First-principles data

Within HSE06-D3//r2SCAN+rVV10, SiH(NMe2)3 adsorbed on Si(110), with one H on each top Si atom (molecular adsorption, coverage 0.80 nm⁻²) (remark: not checked against measurements) is found to have an adsorption energy (negative if bound) of -0.64 eV.

Within HSE06, Sb(Ga) in InGaZnO4 (IGZO) (P2/m, #10) (Ga and Zn ordered in rows, charge +1, spin 1/2, about Cs symmetry, nucleus: Ga with 4 O at 1.87 to 1.91 Å, 3.28 Å from the atom with the most spin) (remark: this charge is never the stable one) is found to have a quadrupole coupling eQVzz/h of ⁶⁹Ga of -11.5 MHz, a field-gradient asymmetry η of 0.35, a net spin on the atom (in its Voronoi cell) of 0.004 electrons, a net s spin on the atom (in its PAW sphere) of 0.002 electrons, a net p spin on the atom (in its PAW sphere) of 0.001 electrons and a net d spin on the atom (in its PAW sphere) of 0.001 electrons.

Within rev-vdW-DF2 on r2SCAN+rVV10 geometries, the reaction Si-O + HF → Si-F + H-O of one molecule with one Si-O bond in amorphous SiO2 (at one 1.63 Å bond picked as typical, with the attacked Si bonded to 4 O, and the leaving O to 2 Si at an angle of 128° to the bond) (remark: barely checked against measurements; a learned potential made the glass; probably about 0.2 eV too low, to judge by coupled cluster on molecules) is found to have a transition-state energy (relative to the free gas and the empty glass) of 0.86 eV and an activation barrier (from the molecule's lowest state beside the bond) of 1.21 eV.

Within PBE0-D3(BJ), gaseous PH2Br is found to have a dipole moment of 1.38 D, a HOMO energy of -7.57 eV, a calculated HOMO-LUMO gap of 6.04 eV, a zero-point energy of 47.4 kJ/mol, a standard entropy at 298 K of 268 J/(mol K) and a harmonic wavenumber of the strongest infrared band of 2404 cm-1.

an intermediate in the gas-phase ligand metathesis TaI5 + BH3 → TaHI4 + BH2I (spin multiplicity 1, containing both the breaking and the forming bonds) was studied in ωB97M-V//ωB97X-D3(BJ) (remark: not checked against measurements), where its enthalpy at 298 K relative to the separated reactants equals -80.7 kJ/mol.

Within r2SCAN+rVV10, the reaction O-AlMe2* + H2O → O-AlMe(OH)* + CH4 (co-reactant's ligand exchange; following O-H* + AlMe3 → O-AlMe2* + CH4; the grafted Al is bonded to one O and one OH of the surface) on α-phase Al2O3(0001) surface after hydroxylation, with an areal density of bridging OH of 15.3 nm⁻² (slab model with a 1.37 nm² lateral cell) is found to have a length of the new Al-O bond in the product of 1.73 Å.

Within r2SCAN on HSE06 geometries, Va(Ge) in diamond-cubic germanium (Fd-3m, #227) (at the measured lattice, charge -3, spin 1/2, about C1 symmetry, nucleus: Ge with 4 Ge at 2.45 to 2.48 Å, 7.53 Å from the atom with the most spin) (remark: probably depends on the cell's size; sensitive to the k-mesh; the isotropic part lacks core polarization) is found to have an isotropic ⁷³Ge hyperfine coupling a of -8.74 MHz and an axial ⁷³Ge hyperfine coupling b (A∥ = a + 2b) of -1.88 MHz.

The reaction Si2H6(g) → Si2H5* + H* (dissociative adsorption) at the two atoms of one dimer (bare Si and bare Si) on clean Si0.5Ge0.5(001)-2×1, strained to the lattice of Si (−2.0%) (2.36 nm² cell) was studied in HSE06-D3(BJ)//r2SCAN+rVV10 (remark: not checked against measurements; one random arrangement of the alloy), where its adsorption energy before reaction (negative if bound) equals -0.77 eV and its reaction energy (from the separated reactants to the product) equals -2.69 eV.